| Formula | Space group | System | experiment | Theory | Remark | Result |
|---|---|---|---|---|---|---|
| GaN (gallium nitride) | - | (Zn_Ga–Al_Ga) defect complex, charge 0, spin 1/2, about C1 symmetry, nucleus: Zn with 4 N at 1.98 to 2.24 Å, part of the defect, 2.24 Å from the atom with the most spin | - | PBEsol on HSE06 geometries | the isotropic part lacks core polarization | isotropic hyperfine coupling constant of ⁶⁷Zn -13.6 MHz; b(⁶⁷Zn) (hyperfine convention A∥ = a + 2b) 4.82 MHz |
| HfSiO4 | I41/amd | La on Hf's site next to Ti on Hf's site, in its lowest form at each charge | - | DD-r²SCAN | not checked against measurements | (0/+) CTL above the VBM 0.95 eV; pressure derivative of the (+1/0) level position above the valence-band maximum -6 meV/GPa; pressure coefficient of the (+1/0) transition level relative to the conduction band, as depth below the CBM 30 meV/GPa |
| a-InGaO (In:Ga = 2:1) | - | O atom (bonded to 2 In and 1 Ga at 1.86 to 2.13 Å), sample 4, generated by quenching, no defect introduced | - | r²SCAN with semicore states | such values missed their lab check; a learned potential made the glass | ¹⁷O QCC (C_Q) 5.30 MHz |
| diamond(111), with one H on each top C atom | - | etch step (*C)3CH + I(g) → (*C)3C• + HI(g) (I• taking H), 0.88 nm² cell | - | r²SCAN+rVV10 | this method missed its lab check on barriers; no saddle was found; semilocal DFT tends to lower or remove radicals' barriers; the gas has taken charge in one state, which semilocal DFT tends to put too low | activation energy Ea, referenced to the adsorbed state 1.75 eV |
| adsorbed ethanol on the bare (10-10) surface of ruthenium | - | non-dissociative adsorption, θ = 1.09 nm⁻² | - | vdW-DF2 | - | shortest bond length between an O atom of the adsorbate and an Ru atom of the surface 2.32 Å |
| α-quartz silica | - | (Sn_Si–Al_Si) defect complex, charge 0, spin 1/2, about C1 symmetry, nucleus: Si with 4 O at 1.61 to 1.62 Å, 3.68 Å from the atom with the most spin | - | r²SCAN on HSE06 geometries | HSE06, which gave the structure, may spread the hole too far; the isotropic part lacks core polarization | A_iso(²⁹Si) 12.8 MHz; ²⁹Si anisotropic hyperfine parameter b (with A∥ = a + 2b) -0.67 MHz |
| ZnO (zinc oxide) | - | Au_Zn center, lowest-energy configuration for each charge state | ZnO (P63mc): defect level above the valence band 0.45 eV (for Au, acceptor, photoluminescence) | HSE | not checked against measurements | (−/0) CTL above the VBM 1.54 eV; pressure derivative of the (0/-1) level position above the valence-band maximum 13 meV/GPa; pressure coefficient of the (0/-1) transition level relative to the conduction band, as depth below the CBM 4 meV/GPa |
| hydroxylated (001)-oriented monoclinic HfO₂ surface with 7.6 × 10¹⁴ bridging OH/cm² | - | band of the Mo-O stretch of O bonded to Mo (one mode per cell) at the reacting site after the step O-H* + O-MoO2Cl* → (O)2MoO2* + HCl (earlier: MoO2Cl2 binds at O-H and loses Cl as HCl), simulation cell of 1.1 nm² | - | rev-vdW-DF2 | the product may have lower forms | bond length averaged over the stretching bonds 1.693 Å |